[DFT (r2SCAN)] Ti4RuIr3 intermetallic in No. 69: bulk modulus B = 238 GPa
[DFT (r2SCAN)] Er2Mo3O10(SeO3)2·H2O in No. 11: bulk modulus B = 80 GPa
[r2SCAN+U] FeOF in No. 26: bulk modulus B = 149 GPa
[DFT (r2SCAN)] lanthanum ruthenium rhodium silicide (La2Ru3RhSi4) in No. 115: bulk modulus B = 127 GPa
[DFT (r2SCAN)] Dy3Tl5 intermetallic in No. 63: bulk modulus B = 62 GPa
[r2SCAN+rVV10] C18H14N4O2 in No. 2: bulk modulus B = 13 GPa
[DFT (r2SCAN)] hafnium zirconium nitride (HfZr3N) in No. 8: bulk modulus B = 127 GPa
[DFT (r2SCAN)] NiPtZn2 in P4/mmm: bulk modulus B = 182 GPa